interstitial H in amorphous InGaZnO4 of low density (5.53 g/cm³), 168-atom sample no. 2 by HISS (remark: a learned potential made the glass; the activation energy is too high, to judge by measurements) -> long-range diffusion barrier relative to the most stable site, q = +1 1.48 eV